| crystal | symmetry | system | functional | formation enthalpy [eV atom⁻¹] | experiment |
|---|---|---|---|---|---|
| LiSn<sub>15</sub>Te<sub>16</sub> | Im-3m, no. 229 | non-spin-polarized | r²SCAN+rVV10 | -0.32 | - |
| Mg2ScSbO6 | R3 | - | DFT (r2SCAN) | -2.76 | - |
| VCr<sub>2</sub>B<sub>4</sub> | Immm, no. 71 | non-spin-polarized | DFT (r2SCAN) | -0.56 | - |
| Ni<sub>2</sub>MnTe<sub>3</sub> | P2<sub>1</sub>/m, no. 11 | - | r²SCAN+rVV10 | -0.27 | - |
| Rb<sub>24</sub>HgCd<sub>7</sub>I<sub>40</sub> | I-4m2, no. 119 | - | HSEsol | -1.31 | - |
| CdAlAsSe | R3m, no. 160 | - | DFT (r2SCAN) | -0.68 | - |
| Zr2SiAsPo2 | P-4m2 | - | DFT (r2SCAN) | -0.80 | - |
| Pd<sub>2</sub>Ag | I4/mmm, no. 139 | - | DFT (r2SCAN) | -0.04 | - |
| Bi<sub>4</sub>GeTe<sub>6</sub>S | P-3m1, no. 164 | - | r²SCAN+rVV10 | -0.26 | - |
| Ag2FeSnSe4 | I-4 | - | DFT (r2SCAN) | -0.32 | Ag2FeSnSe4 (phase not stated): formation enthalpy = -252.4 kJ/mol (298 K, second of two phase regions, EMF of galvanic cells) |
| ZnGaSnSb3 | Imm2 | - | r²SCAN+rVV10 | -0.09 | - |
| Be<sub>8</sub>Sn<sub>7</sub>SiAs<sub>12</sub>P<sub>4</sub> | P1, no. 1 | - | r²SCANh | -0.27 | - |
| Mg<sub>15</sub>Zn<sub>9</sub>Se<sub>16</sub>S<sub>8</sub> | P1, no. 1 | non-spin-polarized | r²SCANh | -1.32 | - |
| quartz-type BPO4 | P3121 | - | r²SCAN+rVV10 | -2.50 | - |
| SnGeS<sub>2</sub> | Pmc2<sub>1</sub>, no. 26 | - | DFT (r2SCAN) | -0.37 | - |
| MgMnGeO<sub>4</sub> | P4<sub>1</sub>22, no. 91 | - | r²SCAN+U | -2.34 | - |